SOGGA predicts that Sn3Ca2 [No. 71] has a V/N of 28.4 Å³ per atom.